Calculated properties

Within DFT (r2SCAN), CeRhSi in P2_13 is found to have a D_calc of 7.12 g/cm3, an energy relative to competing phases of 16 meV atom⁻¹, a cohesive energy (E_coh) of 5.69 eV per atom and a DOS at EF of 0.47 per eV per atom.

Na2LaVO5 in I4/mcm was studied in the learned potential PET-OMATPES, at its own relaxed structure and not DFT's, where its V0 (MLIP-relaxed structure) equals 12.86 Å3/atom, its ML-potential energy of formation for structures optimised with the same potential equals -2.661 eV per atom and its energy relative to competing phases from a machine-learning potential at its own optimized geometries equals 123 meV atom⁻¹.

Within r2SCAN+rVV10, Mg(NH2)Br in C222_1 is found to have a calculated smallest direct bandgap minus fundamental bandgap of an isolated layer of 0.00 eV, an isolated-layer ionization energy IE (work function if metallic) of 6.91 eV, a vacuum-level shift from one side of a freestanding layer to the other of 0.00 eV, a calculated Eg(monolayer) − Eg(bulk) of 0.60 eV and a net magnetic moment per unit area of a freestanding monolayer of 0 μB per nm².

Within r2SCAN+U+rVV10, MnReBr6 in P-31m is found to have a D_calc of 5.11 g/cm3.

Within DFT (r2SCAN), LiSc2NbO6 in R3 is found to have an E_f of -3.3 eV per atom.

Co9Cl in P4/nmm was studied in DFT (PBE), where its largest atom-resolved magnetic moment equals 1.84 Bohr magnetons, its magnetization equals 1.36 T, its unsigned degree of spin polarisation at EF equals 78 % and its energy change from FM to the most stable non-FM ordering equals 67 meV per magnetic atom.

Within r2SCAN+rVV10, CdAu2O2 in I41/amd is found to have an average volume per atom of 16 Å3/atom.

Ta3Co3B2P in P-62m (compare: unasked) was studied in BEEF-vdW, where its formation energy calculated with the BEEF-vdW functional equals -0.636 eV per atom and its standard deviation σ_BEEF of the formation energy E_f equals 0.110 eV per atom.

Within DFT (r2SCAN), AlCrO3(AsO4) in P1 is found to have a magnetization M of 0.0 Bohr magnetons per atom.

Within DFT (r2SCAN), A15 Mo3Sn in Pm-3n is found to have a D_calc of 10.22 g/cm3, an energy relative to competing phases of 55 meV atom⁻¹, a cohesive energy (E_coh) of 4.98 eV per atom and a DOS at EF of 0.55 per eV per atom.

Within DD-r2SCANH with spin-orbit coupling, LuOI in P4/nmm is found to have a calculated band gap of 4.9 eV.

Within DFT (r2SCAN), ordered Zr1.5Ti1.5PS2 in P3m1 is found to have a G of 92.4 GPa and an elastic modulus (E) of 227 GPa.